At the rev-vdW-DF2 level, SiI₄(ads) on CoSi₂(111) with Si termination shows a longest I-Si bond length within the adsorbate of 2.47 Å.
At the rev-vdW-DF2 level, SiH2I2 adsorbed on Si-terminated C49-TiSi2(021) (axes a < c < b) shows a longest I-Si bond length within the adsorbate of 2.47 Å and a Si-H bond length within the adsorbate of 1.49 Å.